First-principles data

clean Mo(110) vs. a-Si3N4 bearing 4.3 NH2/nm² and 4.3 NH/nm², initial uptake of bis(tert-butylimido)bis(dimethylamido)molybdenum after the inhibitor 3-hexyne (100 Pa; a full layer wherever it stays), gas-phase precursor at a pressure of 10 Pa | transition-state theory on r2SCAN+rVV10 (no better than guessing on published processes) (remark: this method missed its lab check on sticking probabilities; first steps on ideal surfaces, not a film's selectivity; one patch of a glass that a learned potential made; the slab has a lower form; this approach missed its lab check on selectivity; uptake on Mo(110) is rough) | log10 of the uptake rate on Mo(110) over that on Si3N4 (150 °C) -43.5 | log10 of the uptake rate on Mo(110) over that on Si3N4 (250 °C) -35.6 | log10 of the uptake rate on Mo(110) over that on Si3N4 (350 °C) -30.2